DFT results

[PBEsol+DMFT] Ca3RuO6 (#12), at the lattice parameters of Ba3RuO6: largest screened d-shell local moment in the paramagnetic phase = 1.558 Bohr magnetons, max. instantaneous d moment = 2.160 Bohr magnetons
[PBEsol+DMFT] Ni2Ag2In5Bi (#156), (0001) plane strained biaxially by +1.5%: largest screened d-shell local moment in the paramagnetic phase = 0.075 Bohr magnetons, max. instantaneous d moment = 0.965 Bohr magnetons, QP mass enhancement = 1.154